Calculated properties

| Compound | Space group | Case | Functional | Remark | Result | observed |
|---|---|---|---|---|---|---|
| ordered In0.25Al0.75As | P3m1, No. 156 | - | HSE06 | - | calculated Eg 1.80 eV | - |
| Re6AlGe | Pm-3 | - | r²SCAN | - | density of states within about 0.2 eV of the Fermi energy 0.764 states/eV per atom | - |
| TiSi2-type TiGe2 | - | biaxial ε∥ = +0.5%, (001) plane | r²SCAN+SOC | - | calculated Eg 0.00 eV | unstrained TiGe2 (Fddd): band gap 0 eV (metallic, no gap) |
| Ag2TeI6 | R-3 | - | HSE06+D3 | - | crystallographic density Dx 5.548 g/cc; mean distance to the closest neighbouring atom 2.950 Å; lattice parameter a 7.444 Å; unit cell dimension c 20.67 Å; ⟨d⟩ from the Ag site to its 3 NNs 2.985 Å | - |
| hexagonal InGaO3 | P6_3/mmc, No. 194 | shear strain of +0.75% between the [0001] and [11-20] directions | PET-OMat-S (machine-learned potential) | - | total energy per atom referenced to zero strain 0.185 meV/atom; τ_shear 0.655 GPa | - |
| CsCl2 | C2/m, No. 12 | - | PET-OMAD-S (machine-learned potential) | - | cell volume per atom 36.8 Å³ per atom | - |
| AlB3Sb3As | Cm, No. 8 | - | HSE06 | - | calculated Eg 0.49 eV | - |
| Ag2WS4 | I-42m, No. 121 | - | HSE06 | - | calculated lowest direct band-gap energy E_dir 2.458 eV | - |
| Te | P3_121, No. 152 | - | PBEsol | doubtful: it relaxed to a cell whose proportions differ from the given one's by over 8% | lowest zone-centre optic mode frequency (negative when imaginary) 81.52 cm^-1 | - |
| LiPbAs | P4/nmm, No. 129 | - | r²SCAN | - | enthalpy of formation -0.44 eV atom⁻¹ | - |
| HfNi4 | I4/m, No. 87 | keeping the TaNi4 lattice | LDA | - | density of states within about 0.2 eV of the Fermi energy 1.016 states/eV per atom | - |
| Zr2TiZn | P4/mmm, No. 123 | - | PBEsol | - | lowest zone-centre optic mode frequency (negative when imaginary) 121.4 cm^-1 | - |
| ordered Mg0.75Zn0.25ZrRh | I4mm, No. 107 | - | HSE06 | - | cell volume per atom 17.5 Å³ per atom | - |
| Pt2Cu3 | R-3m, No. 166 | - | HSE06 | - | stiffness matrix element C33 278.3 GPa; stiffness matrix element C44 48.08 GPa; Poisson's ratio (Hill) 0.325; polycrystalline P-wave velocity 4.474 km/s; aggregate shear-wave velocity VS 2.278 km/s; elastic Debye temperature θD 319.7 K | - |
| Cr6PdPtN2 | Fm-3m, No. 225 | shear strain of +2.25% between the [001] and [110] directions | PBEsol | doubtful: two programs disagree under PBEsol | net magnetic moment μ 0.15 μB/atom | - |
| KNaBa2Br6 | R3 | +1.5% biaxial strain in the (0001) plane | PBEsol | - | total energy per atom referenced to zero strain 1.147 meV/atom; average in-plane normal stress (+ tensile, − compressive) 0.324 GPa | - |
| ordered Sr1.5Ca0.5Si0.5Ge0.5O4 | C2, No. 5 | - | HSE06 | - | highest Γ-point phonon frequency of the simulation cell 894.3 cm^-1; ΔH_mix relative to Sr4SiGeO8 (F222) and Ca4SiGeO8 (F222) 8.867 meV/atom | - |
| SrYB2O6 | R-3, No. 148 | - | HSE06 | - | stiffness matrix element C44 34.62 GPa; Poisson's ratio (Hill) 0.328; polycrystalline P-wave velocity 6.053 km/s; aggregate shear-wave velocity VS 3.062 km/s; elastic Debye temperature θD 430.7 K | - |
| SrMnCoP2 | I-4m2, No. 119 | - | r²SCAN | without LO-TO splitting | ω_max(Γ) 432 cm^-1 | - |
| TiMo | I4/mmm, No. 139 | keeping the TiNb lattice | LDA | - | density of states within about 0.2 eV of the Fermi energy 1.499 states/eV per atom | - |
| B5NAs4 | Imm2 | - | r²SCAN | - | hole effective mass mh* harmonically averaged over directions 0.229 m₀ | - |
| SrHfNb2O8 | C2/m | - | HSE06 | - | cell volume per atom 17.0 Å³ per atom | - |
| MnIn4 | Im-3m, No. 229 | - | PBEsol+SOC | - | calculated Eg 0.00 eV | - |
| Ti2Al2CN | Imm2 | - | SG4 | - | cell volume per atom 12.0 Å³ per atom | - |
| Bi2S2Se | R-3m | - | rev-vdW-DF2 | - | enthalpy of formation -0.39 eV atom⁻¹ | - |
| Te4SbAs3I4 | Cm, No. 8 | - | r²SCAN+D3(BJ) | - | cell volume per atom 34.3 Å³ per atom | - |
| BiSeI | C2/m, No. 12 | - | PET-OMAD-S+D3(BJ) (machine-learned potential) | - | lowest zone-centre optic mode frequency (negative when imaginary) 37.76 cm^-1 | - |
| ordered CeZnAl2Si0.5Ge0.5 | Amm2, No. 38 | - | PET-OMat-S (machine-learned potential) | - | incompressibility 74 GPa | - |
| In4AuSb5 | Imm2, No. 44 | - | BEEF-vdW | - | density of states within about 0.4 eV of the Fermi energy 0.464 states/eV per atom | - |
| In4Ga2N3As3 | P3m1 | - | vdW-DF3-opt2 | - | enthalpy of formation 0.03 eV atom⁻¹ | - |
| ordered Ti2BiSb2.5As0.5 | Amm2, No. 38 | biaxial ε∥ = +2.4%, (010) plane | PBEsol | without LO-TO splitting | ω_max(Γ) 260 cm^-1 | - |
| CaLa2SnO | P4/mmm, No. 123 | - | r²SCAN+rVV10 | - | density of states within about 0.2 eV of the Fermi energy 0.816 states/eV per atom | - |